MgTlInSnS4 (No. 23) was studied in DFT-PBEsol (remark: doubtful: the cell and its end members may not have kept one structure), where its mixing energy relative to MgTl2SnS4 and MgIn2SnS4 in the I-42m structure equals 1.049 meV atom⁻¹.